Compound	Space group	System	Theory	Atomic volume [Å³ per atom]
TaMo<sub>3</sub>Se<sub>8</sub>	P-6m2, hexagonal	under biaxial strain of -0.8% in the (0001) plane	GFN1-xTB (tight binding)	19.5